Q: What does revPBE+D3(BJ) give for the (0001) corundum-type diindium trioxide surface (7.3 Å thick film)?
A: The ionization potential (IP) is 6.5 eV.
Experiment gives In2O3 (Ia-3) an ionisation energy of 8.15 eV.

Q: What does GGA-PBE give for a (110) thin film of gallium mononitride (GaN) (roughly 10 angstroms thick)?
A: The ionization potential (IP) is 5.7 eV.

Task: estimate the r2SCAN+D3(BJ)-ATM result for a (10-11) thin film of sodium metaniobate (NaNbO3) (roughly 9 angstroms thick).
Answer: ionization potential (IP) 6.8 eV

Task: estimate the PBE+rVV10L result for a nanosheet of In5GaTe5Se.
Answer: ionization potential (IP) 5.5 eV

Task: estimate the PW91 result for a nanosheet of Bi2InSbTe6 (remark: doubtful).
Answer: ionization potential (IP) 5.3 eV

Task: estimate the LDA result for the (010) surface of Ge2Sb2Te5 in Cm (6.0 Å film).
Answer: ionization potential (IP) 4.6 eV

Task: estimate the GGA-PBEsol result for a nanosheet of SnPt2Se6.
Answer: ionization potential (IP) 5.4 eV

Q: What does GGA-PBE give for the (11-20) CuPt-type GaAs0.5Sb0.5 surface (6.4 Å thick film)?
A: The ionization potential (IP) is 4.8 eV.

Q: What does GGA-PBE give for the (100) tetragonal magnesium dihydride surface (9.0 Å thick film)?
A: The ionization potential (IP) is 6.1 eV.

Task: estimate the GGA-PBEsol result for the (11-20) Cu2GaAlO4 surface in P-3m1 (4.4 Å thick film).
Answer: ionization potential (IP) 4.7 eV

Task: estimate the GGA-PBE result for a (110) slab of calcium fluoride hydride (CaHF) in F-43m (5.8 Å thick film).
Answer: ionization potential (IP) 4.6 eV

Task: estimate the PBE+D3(BJ) result for a nanosheet of tetradymite-type Sb2SeTe2 (1 ML).
Answer: ionization potential (IP) 4.9 eV

Task: estimate the rev-vdW-DF2 result for a nanosheet of boron nitride (BN) in P-6m2 (3 ML).
Answer: ionization potential (IP) 6.0 eV

Q: What does PBE+D3 give for the (100) surface of KC in Immm (9.3 Å film)?
A: The ionization potential (IP) is 3.8 eV.

Task: estimate the revPBE result for a (11-20) thin film of ordered Mg0.2Zn0.8S (~8 Å thick, indexed on the ordered crystal's axes, outermost S replaced by O).
Answer: ionization potential (IP) 5.4 eV

Task: estimate the GGA-PBE result for a (11-20) thin film of AlBAs2 (film thickness ~9 Å, {110}-oriented with respect to the parent cubic axes, P in place of the outermost As).
Answer: ionization potential (IP) 5.0 eV